First-principles data

With r2SCAN+D3(BJ), we obtain for the (112̄0) surface plane of AlTi₄SiN₂ (P6̄m2) (7.4 Å thin film) an E_surf of 2.72 J m-2.
Calculations on the (1 0 0) surface plane of SnAlS₂ (I4/mcm) (7.8 Å thin film) with PBEsol yield an E_surf of 0.14 J m-2.